First-principles data

- a free-standing (101) film of 4 cation layers cut from anatase (I41/amd) TiO2, 2×1 cell, with 2 × (O replaced by 2 F) on each face per 39 Å² cell: r2SCAN+rVV10 (remark: not checked against measurements; these methods wrongly put other TiO2 phases below rutile) energy relative to the bulk rutile (P42/mnm) phase and free HF and H2O at 0 K -145.1 meV per cation, relative energy of the corresponding bulk phase (bulk rutile, P42/mnm, taken as zero) -4.3 meV per cation